Relaxed structures from a DFT study of interstitial H near the interface of SiO2 on Si0.5Ge0.5(001) strained to Si

They can include metastable forms and reference structures, such as a clean host or a free molecule. Learned potentials proposed many of the starting structures, and made any amorphous part.

A periodic cell (Ge44H7O69Si89, net moment 1 μB), relaxed in HSE06:
209
Lattice="10.8886 0 0 0 10.8886 0 0.5626 0.159 30.5215" pbc="T T T"
O 2.836 8.232 0.111
O 8.369 2.665 0.285
Si 3.941 9.342 0.621
Si 1.326 1.224 0.708
Si 4.444 4.142 0.664
Si 9.174 9.061 0.734
Si 7.3 1.516 0.773
Si 9.43 3.791 0.849
Si 7.512 7.333 0.767
Si 2.825 5.419 1.884
Ge 5.63 8.234 1.932
Si 8.301 5.489 2.024
Ge 0.131 8.175 2.004
Si 2.8 10.859 2.014
Ge 5.734 2.754 2.078
Si 8.317 10.79 2.116
Ge 0.118 2.643 2.155
Ge 4.216 6.783 3.311
Ge 4.198 1.375 3.372
Si 1.53 4.099 3.383
Si 1.495 9.52 3.428
Ge 9.635 1.271 3.547
Si 7.016 4.146 3.488
Ge 9.679 6.793 3.465
Si 6.888 9.549 3.48
Si 2.877 2.774 4.786
Ge 5.55 5.431 4.833
Si 2.884 8.175 4.757
Si 8.277 8.19 4.823
Si 8.33 2.759 4.859
Ge 0.164 5.394 4.856
Ge 0.144 10.799 4.92
Ge 5.531 10.893 4.869
Ge 1.545 1.379 6.221
Ge 6.966 1.388 6.245
Si 4.186 4.083 6.237
Ge 1.57 6.809 6.216
Ge 6.956 6.814 6.244
Si 4.159 9.508 6.227
Si 9.667 4.06 6.264
Si 9.606 9.484 6.272
Ge 5.585 2.772 7.649
Si 2.866 5.417 7.647
Si 8.3 5.4 7.621
Ge 0.148 8.167 7.636
Ge 5.565 8.208 7.649
Si 2.841 10.854 7.625
Si 8.288 10.862 7.647
Ge 0.157 2.735 7.671
Ge 4.182 1.358 9.012
Ge 9.648 6.765 9.028
Si 1.509 9.528 9.041
Ge 9.629 1.346 9.07
Si 1.546 4.076 9.056
Si 6.983 4.091 9.057
Ge 4.192 6.805 9.07
Si 6.948 9.545 9.054
Si 2.888 2.743 10.443
Si 8.299 8.168 10.391
Ge 5.552 10.892 10.446
Si 8.299 2.754 10.472
Ge 5.602 5.415 10.469
Ge 11.032 5.382 10.451
Si 2.844 8.211 10.453
Ge 11.023 10.838 10.474
Ge 1.561 1.354 11.848
Ge 1.534 6.781 11.848
Si 9.593 9.478 11.813
Ge 6.911 1.403 11.877
Si 4.219 4.069 11.863
Si 9.658 4.067 11.877
Ge 7.005 6.814 11.864
Si 4.163 9.573 11.85
Si 2.91 5.412 13.246
Ge 10.951 8.118 13.211
Ge 5.58 8.245 13.189
Si 8.219 10.799 13.168
Ge 11.066 2.727 13.252
Si 8.338 5.414 13.28
Si 2.863 10.886 13.318
Ge 5.555 2.794 13.372
Ge 9.606 1.246 14.493
Si 1.59 4.074 14.637
Ge 4.266 6.849 14.617
Si 1.458 9.445 14.553
Si 7.017 4.148 14.734
Si 6.908 9.537 14.662
Ge 4.167 1.391 14.82
Ge 9.633 6.777 14.757
Si 8.371 2.655 15.948
Si 10.931 10.718 15.857
Si 2.801 8.165 15.96
Ge 11.128 5.38 16.073
Ge 5.817 5.713 16.111
Si 8.248 8.23 16.072
Si 3.013 2.994 16.204
Ge 5.614 10.88 16.171
O 1.071 0.867 16.593
Si 10.077 3.602 17.224
Si 4.229 4.596 17.34
Si 9.428 9.745 17.349
Si 7.317 1.164 17.405
Si 1.829 6.572 17.378
Si 3.977 9.595 17.355
Si 0.802 2.002 17.715
O 2.291 2.656 17.689
Ge 6.937 7.179 17.775
O 3.068 5.63 17.89
O 8.413 10.928 17.892
H 3.062 10.548 18.038
O 5.02 3.965 18.614
H 9.641 4.008 18.57
O 6.814 2.012 18.705
O 1.107 7.198 18.694
O 9.995 8.946 18.665
Si 5.331 8.551 18.894
O 11.234 1.237 19.061
Si 6.326 3.402 19.369
O 7.549 4.474 19.407
Si 10.64 7.665 19.427
O 9.6 6.412 19.462
Si 8.021 6.021 19.647
O 5.93 9.845 19.728
O 4.753 7.532 20.049
Si 10.944 1.246 20.644
O 5.854 3.11 20.869
O 11.058 8.146 20.911
O 9.353 1.184 20.996
O 0.688 2.605 21.208
O 7.756 6.315 21.233
Si 5.65 10.409 21.224
O 4.664 0.793 21.288
O 0.717 10.779 21.25
O 3.276 2.971 21.535
Si 4.735 2.345 21.738
Si 4.578 7.676 21.657
O 7.056 10.89 21.826
O 1.615 4.964 21.945
Si 10.944 9.437 21.875
O 3.061 7.266 22.023
Si 8.609 0.249 22.102
Si 1.805 3.345 22.097
O 4.943 9.207 22.057
O 9.364 9.709 22.116
O 5.551 6.694 22.478
Si 7.043 6.122 22.679
Si 2.354 6.076 22.856
O 7 4.571 23.156
O 5.249 2.525 23.263
O 0.78 9.152 23.279
O 8.753 0.949 23.54
O 1.556 2.816 23.598
O 3.499 5.26 23.653
O 7.759 6.986 23.847
O 1.361 6.699 23.956
Si 6.23 3.5 24.105
H 1.989 3.238 24.344
Si 0.686 8.071 24.469
O 10.053 7.746 24.815
O 7.246 2.566 24.939
Si 8.12 1.208 24.992
O 5.351 4.326 25.182
Si 3.949 5.111 25.185
Si 8.599 7.227 25.207
O 7.21 10.815 25.424
O 2.76 4.225 25.85
O 1.411 8.648 25.773
O 4.106 6.558 25.866
O 9.361 1.435 26
O 8.699 5.809 25.998
O 7.96 8.376 26.163
O 5.451 8.846 26.218
Si 6.896 9.57 26.42
H 2.888 10.604 26.393
O 0.794 2.682 26.685
Si 4.591 7.665 26.937
Si 2.186 9.441 26.945
Si 10.184 2.224 27.134
Si 2.049 3.584 27.149
O 9.383 3.603 27.456
Si 8.975 5.176 27.461
O 3.28 8.387 27.567
O 3.142 2.655 27.884
O 5.294 4.202 27.947
O 6.92 10.201 27.918
O 5.497 6.875 28.037
O 1.608 4.79 28.117
O 10.177 6.047 28.136
O 1.127 9.954 28.057
O 5.416 1.502 28.27
O 7.633 5.332 28.331
O 10.361 1.163 28.354
Si 4.596 2.864 28.549
Si 6.062 5.468 28.626
Si 6.183 0.267 28.996
Si 11.422 5.558 29.046
Si 11.041 10.755 29.068
H 3.591 6.194 29.459
O 9.944 9.726 29.687
O 1.276 6.775 29.818
O 5.121 10.265 29.832
H 7.782 7.243 29.861
O 7.28 0.927 29.971
O 4.452 3.162 30.134
O 10.842 4.495 30.098
H 2.511 2.258 30.242
O 5.851 5.366 30.239
O 0.953 0.347 30.38
Si 2.788 6.878 30.486

A periodic cell (Ge44H7O69Si89, charge -1), relaxed in HSE06:
209
Lattice="10.8886 0 0 0 10.8886 0 0.5626 0.159 30.5215" pbc="T T T"
O 2.862 8.183 0.134
O 8.357 2.677 0.289
H 1.611 4.258 0.5
Si 1.682 7.102 0.54
Si 4.431 4.099 0.604
Si 1.349 1.23 0.731
Si 3.957 9.31 0.654
Si 7.268 1.551 0.799
Si 7.5 7.359 0.823
Si 9.155 9.11 0.79
Si 9.415 3.808 0.861
Si 2.48 5.081 1.454
Ge 0.17 8.242 1.99
Ge 5.584 8.173 2.009
Si 2.822 10.863 2.035
Ge 5.734 2.825 2.104
Si 8.306 5.504 2.056
Si 8.26 10.816 2.142
Ge 0.097 2.629 2.169
Ge 4.054 6.628 3.219
Ge 4.222 1.396 3.381
Si 1.539 4.077 3.391
Si 7.011 4.196 3.537
Ge 9.731 6.808 3.452
Si 1.52 9.548 3.474
Si 6.861 9.538 3.489
Ge 9.607 1.275 3.555
Si 2.942 8.163 4.734
Si 2.903 2.794 4.799
Ge 5.524 5.511 4.829
Si 8.311 8.208 4.807
Si 8.331 2.783 4.872
Ge 0.206 5.41 4.856
Ge 0.15 10.829 4.928
Ge 5.538 10.901 4.884
Ge 1.561 1.401 6.226
Si 4.218 4.113 6.241
Ge 1.603 6.842 6.213
Ge 6.986 6.83 6.236
Si 4.154 9.521 6.232
Ge 6.974 1.403 6.255
Si 9.686 4.085 6.262
Si 9.62 9.503 6.276
Si 2.879 5.432 7.647
Si 8.319 5.42 7.625
Ge 0.164 8.18 7.635
Ge 5.591 8.231 7.637
Si 2.849 10.87 7.634
Ge 0.174 2.758 7.671
Ge 5.594 2.789 7.658
Si 8.299 10.876 7.651
Ge 4.19 1.376 9.019
Ge 9.664 6.782 9.033
Si 1.519 9.541 9.045
Ge 9.644 1.364 9.068
Si 1.561 4.096 9.061
Si 6.999 4.106 9.059
Ge 4.215 6.823 9.06
Si 6.959 9.561 9.06
Si 2.897 2.761 10.45
Si 2.861 8.223 10.45
Si 8.31 8.182 10.395
Si 8.313 2.767 10.474
Ge 5.614 5.429 10.468
Ge 11.045 5.397 10.456
Ge 5.56 10.906 10.45
Ge 11.032 10.852 10.475
Ge 1.551 6.793 11.849
Si 9.603 9.492 11.817
Ge 1.571 1.366 11.851
Ge 6.923 1.414 11.88
Si 4.231 4.085 11.866
Si 9.67 4.08 11.88
Ge 7.016 6.825 11.865
Si 4.173 9.585 11.853
Ge 10.964 8.13 13.211
Ge 5.588 8.255 13.191
Si 8.229 10.811 13.175
Ge 11.075 2.737 13.255
Si 2.921 5.423 13.253
Si 8.347 5.424 13.282
Si 2.87 10.896 13.321
Ge 5.564 2.804 13.373
Ge 9.617 1.256 14.501
Si 1.599 4.082 14.641
Ge 4.274 6.861 14.622
Si 1.466 9.456 14.558
Si 7.026 4.157 14.736
Si 6.916 9.545 14.664
Ge 4.174 1.402 14.823
Ge 9.643 6.788 14.755
Si 10.937 10.724 15.863
Si 8.376 2.664 15.953
Si 2.808 8.175 15.966
Ge 11.135 5.39 16.073
Ge 5.821 5.717 16.114
Si 8.253 8.234 16.075
Si 3.016 3 16.211
Ge 5.622 10.889 16.172
O 1.075 0.864 16.615
Si 10.082 3.614 17.224
Si 4.233 4.602 17.343
Si 7.323 1.169 17.408
Si 1.835 6.579 17.38
Si 3.987 9.603 17.36
Si 9.431 9.748 17.35
Si 0.802 2.011 17.721
O 2.292 2.662 17.7
Ge 6.943 7.178 17.777
O 3.073 5.637 17.897
O 8.419 10.933 17.899
H 3.078 10.555 18.054
O 5.021 3.97 18.621
H 9.652 4.017 18.575
O 6.815 2.011 18.711
O 1.109 7.2 18.698
O 9.996 8.948 18.669
Si 5.338 8.55 18.894
O 11.221 1.257 19.072
Si 6.324 3.4 19.374
O 7.548 4.471 19.418
Si 10.641 7.665 19.427
O 9.601 6.411 19.465
Si 8.021 6.02 19.65
O 5.94 9.836 19.74
O 4.749 7.531 20.045
Si 10.937 1.246 20.654
O 5.846 3.101 20.872
O 11.057 8.142 20.913
O 9.349 1.181 21.021
O 0.684 2.597 21.231
O 7.762 6.309 21.239
Si 5.655 10.395 21.236
O 0.715 10.774 21.242
O 4.668 0.778 21.299
O 3.272 2.949 21.552
Si 4.736 2.332 21.748
Si 4.577 7.661 21.653
O 7.059 10.875 21.844
O 1.614 4.956 21.934
Si 10.949 9.433 21.876
O 3.059 7.256 22.019
Si 8.61 0.241 22.127
Si 1.804 3.34 22.112
O 4.949 9.188 22.064
O 9.372 9.705 22.129
O 5.543 6.663 22.463
Si 7.039 6.106 22.679
Si 2.348 6.067 22.852
O 7.007 4.553 23.154
O 5.257 2.511 23.269
O 0.801 9.151 23.271
O 8.746 0.933 23.567
O 1.55 2.83 23.618
O 3.482 5.24 23.65
O 7.734 6.977 23.85
O 1.349 6.692 23.943
Si 6.234 3.49 24.113
H 1.973 3.257 24.367
Si 0.68 8.066 24.459
O 10.035 7.754 24.759
Si 8.128 1.203 25.027
O 7.243 2.556 24.953
O 5.347 4.333 25.168
Si 3.943 5.117 25.183
Si 8.6 7.215 25.197
O 7.231 10.808 25.48
O 4.106 6.582 25.82
O 1.386 8.631 25.771
O 2.762 4.246 25.874
O 9.383 1.448 26.009
O 8.729 5.794 25.972
O 7.973 8.354 26.167
O 5.468 8.84 26.255
H 2.845 10.597 26.391
Si 6.92 9.55 26.465
O 0.818 2.684 26.71
Si 4.576 7.659 26.937
Si 2.156 9.428 26.949
Si 10.203 2.234 27.155
Si 2.084 3.571 27.183
O 9.391 3.609 27.459
Si 9.018 5.192 27.453
O 3.263 8.382 27.548
O 3.204 2.63 27.856
O 5.382 4.134 27.901
O 5.432 6.815 28.027
O 1.084 9.932 28.048
O 6.977 10.139 27.974
O 10.262 6.049 28.057
O 5.451 1.405 28.174
O 1.658 4.745 28.189
O 7.665 5.39 28.305
O 10.369 1.173 28.371
Si 4.68 2.789 28.497
Si 6.083 5.436 28.594
Si 6.197 0.224 29.016
Si 0.576 5.581 29.056
Si 11.046 10.76 29.089
O 1.342 6.832 29.727
O 9.94 9.765 29.733
O 5.124 10.228 29.842
H 7.798 7.254 29.912
O 7.244 0.953 29.994
O 4.623 3.023 30.087
O 10.734 4.599 30.091
O 5.823 5.346 30.188
O 1.028 0.344 30.35
H 2.564 2.277 30.293

A periodic cell (Ge44H7O69Si89, charge -1), relaxed in HSE06:
209
Lattice="10.8886 0 0 0 10.8886 0 0.5626 0.159 30.5215" pbc="T T T"
O 2.867 8.283 0.114
Si 2 6.857 0.173
O 8.391 2.663 0.303
Si 3.953 9.371 0.641
Si 1.344 1.238 0.739
Si 4.432 4.142 0.692
Si 7.312 1.52 0.781
Si 9.451 3.799 0.847
Si 7.55 7.357 0.793
Si 9.252 9.059 0.79
Ge 0.328 8.068 1.82
Si 2.817 5.396 1.896
Ge 5.641 8.237 1.937
Si 8.339 5.503 2.032
Ge 5.758 2.771 2.078
Si 8.322 10.784 2.108
Si 2.81 10.866 2.051
Ge 0.13 2.658 2.178
Ge 4.217 6.775 3.308
Ge 4.223 1.391 3.379
Si 1.561 4.091 3.419
Ge 9.783 6.835 3.39
Si 1.466 9.49 3.4
Ge 9.632 1.273 3.546
Si 7.045 4.158 3.489
Si 6.903 9.55 3.483
Si 2.887 8.184 4.739
Si 2.901 2.768 4.809
Ge 0.175 5.407 4.846
Ge 5.571 5.443 4.829
Si 8.34 8.188 4.776
Si 8.343 2.765 4.862
Ge 0.163 10.796 4.9
Ge 5.546 10.891 4.869
Ge 1.559 1.366 6.218
Ge 6.98 1.389 6.244
Si 4.211 4.093 6.24
Ge 1.59 6.811 6.208
Ge 7.004 6.824 6.213
Si 4.168 9.504 6.217
Si 9.685 4.069 6.26
Si 9.624 9.492 6.26
Ge 5.603 2.775 7.649
Si 2.884 5.423 7.644
Si 8.317 5.405 7.616
Ge 0.165 8.171 7.624
Ge 5.598 8.209 7.623
Si 2.854 10.846 7.624
Si 8.304 10.861 7.639
Ge 0.178 2.738 7.659
Ge 4.194 1.36 9.005
Si 1.562 4.079 9.05
Ge 9.665 6.771 9.02
Si 1.523 9.524 9.039
Si 6.963 9.547 9.047
Ge 9.646 1.35 9.059
Si 7.001 4.095 9.054
Ge 4.22 6.812 9.055
Si 2.901 2.745 10.438
Ge 11.045 5.384 10.444
Si 2.865 8.21 10.445
Si 8.313 8.17 10.385
Ge 5.564 10.892 10.439
Si 8.317 2.755 10.466
Ge 5.616 5.417 10.463
Ge 11.036 10.84 10.466
Ge 1.574 1.355 11.842
Ge 1.55 6.78 11.84
Si 9.605 9.48 11.807
Si 4.176 9.576 11.845
Ge 6.925 1.402 11.87
Si 4.232 4.072 11.857
Si 9.672 4.07 11.872
Ge 7.019 6.815 11.858
Ge 11.079 2.728 13.246
Si 2.922 5.41 13.243
Ge 10.964 8.119 13.204
Ge 5.591 8.246 13.184
Si 8.232 10.8 13.165
Si 8.35 5.414 13.275
Si 2.873 10.886 13.313
Ge 5.568 2.795 13.364
Ge 9.62 1.248 14.49
Si 1.466 9.447 14.549
Si 1.6 4.073 14.634
Ge 4.275 6.851 14.612
Si 7.028 4.149 14.729
Si 6.919 9.537 14.656
Ge 4.177 1.394 14.814
Ge 9.643 6.778 14.752
Si 8.381 2.655 15.944
Si 10.938 10.716 15.855
Si 2.807 8.164 15.955
Ge 11.136 5.379 16.069
Ge 5.823 5.71 16.108
Si 8.251 8.226 16.071
Si 3.019 2.992 16.202
Ge 5.625 10.882 16.163
O 1.073 0.856 16.612
Si 10.085 3.602 17.222
Si 4.235 4.595 17.337
Si 3.984 9.599 17.344
Si 9.431 9.74 17.343
Si 7.325 1.163 17.399
Si 1.835 6.571 17.375
Si 0.807 2.002 17.721
O 2.297 2.654 17.69
Ge 6.935 7.177 17.777
O 3.074 5.629 17.89
O 8.421 10.927 17.891
H 3.072 10.552 18.032
O 5.025 3.965 18.614
H 9.648 4.009 18.569
O 6.821 2.011 18.7
O 1.11 7.193 18.692
O 10.001 8.944 18.66
Si 5.324 8.551 18.889
O 0.353 1.25 19.077
Si 6.329 3.398 19.367
O 7.551 4.471 19.411
Si 10.643 7.662 19.422
O 9.6 6.41 19.46
Si 8.02 6.021 19.648
O 5.922 9.842 19.73
O 4.723 7.539 20.039
Si 10.942 1.245 20.658
O 5.856 3.096 20.865
O 11.058 8.142 20.907
O 9.349 1.183 21.001
O 0.685 2.598 21.236
O 7.759 6.314 21.235
Si 5.64 10.403 21.226
O 4.654 0.787 21.295
O 0.709 10.772 21.258
O 3.276 2.973 21.524
Si 4.56 7.67 21.649
Si 4.733 2.343 21.739
O 7.047 10.889 21.822
Si 10.932 9.428 21.876
O 1.613 4.956 21.967
O 3.047 7.26 22.029
Si 8.6 0.243 22.102
Si 1.812 3.339 22.114
O 4.935 9.198 22.056
O 9.349 9.7 22.096
O 5.536 6.675 22.447
Si 7.03 6.12 22.675
Si 2.349 6.073 22.878
O 6.994 4.569 23.151
O 5.241 2.53 23.262
O 0.751 9.14 23.285
O 8.746 0.931 23.542
O 1.59 2.798 23.612
O 3.496 5.265 23.676
O 7.718 6.998 23.844
O 1.349 6.699 23.967
Si 6.226 3.501 24.109
H 2.016 3.221 24.364
Si 0.653 8.061 24.48
O 10.02 7.715 24.799
O 7.245 2.559 24.926
Si 8.11 1.194 24.996
O 5.354 4.33 25.185
Si 3.943 5.103 25.213
Si 8.56 7.22 25.212
O 7.186 10.808 25.416
O 1.357 8.65 25.784
O 2.765 4.188 25.853
O 4.086 6.55 25.891
O 9.354 1.413 25.997
O 8.635 5.795 25.985
O 7.943 8.382 26.163
O 5.433 8.839 26.23
Si 6.872 9.573 26.431
H 2.84 10.609 26.356
O 0.764 2.689 26.691
Si 2.147 9.456 26.944
Si 4.558 7.672 26.963
Si 10.156 2.22 27.142
Si 2.024 3.585 27.164
O 9.319 3.583 27.43
Si 8.914 5.157 27.452
O 3.245 8.411 27.553
O 3.102 2.657 27.923
O 6.905 10.223 27.916
O 5.223 4.227 27.954
O 1.098 9.985 28.049
O 1.575 4.822 28.077
O 10.121 6.018 28.106
O 5.454 6.893 28.069
O 5.403 1.521 28.253
O 7.572 5.321 28.316
O 10.332 1.174 28.366
Si 4.568 2.871 28.569
Si 6.008 5.479 28.649
Si 6.182 0.302 29.003
Si 11.382 5.568 29.024
Si 11.03 10.776 29.091
H 3.409 6.271 29.694
O 9.95 9.753 29.727
O 1.153 6.818 29.777
O 7.291 0.976 29.95
H 7.821 7.253 29.887
O 5.135 10.313 29.858
O 10.837 4.467 30.063
O 4.476 3.143 30.156
H 2.535 2.297 30.303
O 5.827 5.37 30.256
O 0.982 0.389 30.365
